formula; symmetry; case; method; remark; result; experiment
hcp Co(0001) slab; P63/mmc; 17.9 Å film; DFT (LDA); -; γ_surf 2.78 J/m2; Co (β (HCP), P63/mmc): mean surface energy = 2.1 J/m²
trigonal Mg2Y3In; P-3m1; In-site Cd (Cd_In), 25% Cd; DFT-HSE06; -; mean density of states in a window of roughly ±0.4 eV centred on EF 0.654 states/eV per atom; -
rhombohedral Ag2CuAl2; R3m; -; EAM (force field); -; volume 16.0 Å³ per atom; -
rhombohedral CaMg2Pt9; R-3m; neutral missing Pt atom (v_Pt) (6-fold site), 36-atom cell; DFT-r2SCAN; -; mean density of states in a window of roughly ±0.4 eV centred on EF 0.615 states/eV per atom; -
tetragonal Hf3Mn2Pd(110) slab; P4/mmm; 4.5 Å film; DFT-HSE06; -; calculated band gap 0.00 eV; -
tetragonal CoSn2; I4/mcm; Co-site Ir (Ir_Co), 1 in 8; rev-vdW-DF2; doubtful: it includes the strain energy of another functional's geometry; substitution energy -0.43 eV; -
VW8Mo4; R-3m; (10-11) surface, 11.4 Å film; optPBE-vdW; -; mean density of states in a window of roughly ±0.2 eV centred on EF 0.740 states/eV per atom; -
LuRhSn; P-62m; (10-10) surface, 19.5 Å film; DFT-r2SCAN; -; mean density of states in a window of roughly ±0.2 eV centred on EF 0.592 states/eV per atom; -
monoclinic Pb3Sn2Se4Te; Cm; Pb-site In (In_Pb) (site 1 of 3), 1 in 9; DFT-r2SCAN; doubtful: the cells may differ in a second way, such as a distortion that only some of them made, so their differences needn't come from the stated change; "cell length a 7.686 Å; lattice parameter b 4.361 Å; length of lattice vector c 17.88 Å; average distance from the impurity site to the 6 nearest atoms 3.054 Å; change in average atomic volume 0.299 %"; -
orthorhombic Ba3NiRu2Ir3Sb6; F222; -; DFT-r2SCAN; -; volume 24.9 Å³ per atom; -
hexagonal SrAuP; P-6m2; Au-site Ag (Ag_Au), 25% Ag; LAK; -; mean density of states in a window of roughly ±0.4 eV centred on EF 0.188 states/eV per atom; -
PrRu4P12; Im-3; -; DFT-r2SCAN; -; "mean density of states in a window of roughly ±0.4 eV centred on EF 0.457 states/eV per atom; degree of spin polarisation around EF 50.01 %; maximum local spin moment 2.030 μB"; -